a-SiO₂ slab with 4.1 surface OH per nm², reaction O-H* + Hf(NO3)4 → O-Hf(NO3)3* + HNO3 at a full inhibitor layer of bis(dimethylamino)dimethylsilane (bound by SiMe2(NMe2)2 + H* → SiC4H12N* + C2H7N; 2.1 per nm²), less one molecule per cell,, 1.45 nm² slab cell, gas phase at 10 Pa by transition-state theory on rev-vdW-DF2//r2SCAN+rVV10 (remark: not checked against measurements; one patch of a glass that a learned potential made; the reference layer relaxed to a lower form; the slab has a lower form; with estimated vibrations) -> Arrhenius Ea of the reaction from the adsorbed state at 250 °C 0.26 eV, log10 k_fwd (k_fwd in s⁻¹, adsorbed reactant) at 250 °C 8.7, log kb (base 10, backward reaction, s⁻¹) at 250 °C 13.0, base-10 logarithm of the reactive sticking coefficient, 250 °C -3.9
amorphous HfO2 with 6.7 OH per nm², reaction [C2H3O2]* + HfCp2Cl2 → Cl* + [C2H3O2]Hf(C5H5)2Cl* (HfCp2Cl2 = dichlorobis(cyclopentadienyl)hafnium) at a full inhibitor layer of acetic acid (bound by AcOH + OH* → C2H3O2* + H2O; 6.7 per nm²), less one molecule per cell,, 1.19 nm² cell by r2SCAN+rVV10 (remark: not checked against measurements; an unconfirmed saddle; one patch of a glass that a learned potential made) -> ETS relative to the separated reactants 0.60 eV, barrier height measured from the adsorbed state 1.36 eV
bulk crystalline LaF₃ (space group P-3c1), etch reaction LaF3(s) + 3 HNMe2(g) → La(NMe2)3(g) + 3 HF(g) by r2SCAN+rVV10 -> overall reaction energy per removed atom 9.14 eV
conversion of adsorbed NH₃ and adsorbed oxygen into adsorbed NH₂ and adsorbed OH on Al/Ni-terminated NiAl(110) by optB88-vdW//rev-vdW-DF2 (remark: not checked against measurements) -> energy of reaction with all species adsorbed separately 0.50 eV